r2SCAN-D4/SMD//B3LYP-D4 with 12 explicit outer waters run on anation of [BiCl4(H2O)2]⁻ by Cl⁻ to [BiCl5(H2O)]²⁻ in aqueous media (leaving group H2O) (remark: the same calculation in ωB97M-V/SMD missed its lab check; the method's mean absolute error on like measurements is 1.9 log units; a species may have a lower form) finished: log10 of the binding constant at 25 °C = -2.4
ωB97M-V/SMD//B3LYP-D4 with 12 explicit outer waters plus a DLPNO-CCSD(T) correction found without them run on NH2OH binding to [Ga(NH2OH)(H2O)5]³⁺ in water (giving [Ga(NH2OH)2(H2O)4]³⁺ + H2O), ligand, in any protonation state: hydroxylamine (remark: the same calculation in ωB97M-V/SMD missed its lab check; the method's mean absolute error on like measurements is 2.3 log units) finished: log10 of the binding constant at 25 °C = 5.6
r2SCAN-D4/SMD//B3LYP-D4 with 12 explicit outer waters run on reaction of [Cu(H2O)6]²⁺ with C2H2N3⁻ in water to give [Cu(C2H2N3)(H2O)5]⁺ and H2O, ligand, in any protonation state: 1,2,4-triazole (remark: the same calculation in ωB97M-V/SMD missed its lab check; the method's mean absolute error on like measurements is 1.9 log units) finished: log10 of the binding constant at 25 °C = 9.0
r2SCAN-D4/SMD//B3LYP-D4 with 12 explicit outer waters run on anation of [NiF3(H2O)3]⁻ by F⁻ to [NiF4(H2O)2]²⁻ in aqueous media (leaving group H2O) (remark: the same calculation in ωB97M-V/SMD missed its lab check; the method's mean absolute error on like measurements is 1.9 log units; a species may have a lower form) finished: log10 of the binding constant at 25 °C = -2.6
ωB97M-V/C-PCM//B3LYP-D4 with no outer waters run on the aqueous equilibrium [In(H2O)6]³⁺ + C6H6NO6³⁻ ⇌ [In(C6H6NO6)(H2O)3] + 3 H2O, ligand, in any protonation state: nitrilotriacetate (remark: the same calculation in ωB97M-V/SMD missed its lab check) finished: log10 of the binding constant at 25 °C = 63.4
ωB97M-V/SMD//B3LYP-D4 with 12 explicit outer waters run on reaction [Ru(H2O)6]³⁺ + C3H6NO2⁻ ⇌ [Ru(C3H6NO2)(H2O)4]²⁺ + 2 H2O in aqueous solution, ligand, in any protonation state: L-alaninate (remark: this method missed its lab check; the method's mean absolute error on like measurements is 1.8 log units) finished: log10 of the binding constant at 25 °C = 15.9, standard Gibbs energy of reaction at 25 °C = -90.8 kJ/mol
r2SCAN-D4/SMD//B3LYP-D4 with 12 explicit outer waters run on reaction of [Fe(H2O)6]²⁺ with CN⁻ in water to give [Fe(CN)(H2O)5]⁺ and H2O, ligand, in any protonation state: cyanide (remark: the same calculation in ωB97M-V/SMD missed its lab check; the method's mean absolute error on like measurements is 1.9 log units) finished: log10 of the binding constant at 25 °C = 7.1
r2SCAN-D4/SMD//B3LYP-D4 with 12 explicit outer waters run on formation of dissolved [Pt(SO4)(H2O)3] from [Pt(H2O)4]²⁺ and SO4²⁻ in water with release of H2O, ligand, in any protonation state: sulfate (remark: the same calculation in ωB97M-V/SMD missed its lab check; the method's mean absolute error on like measurements is 1.9 log units) finished: log10 of the binding constant at 25 °C = 4.4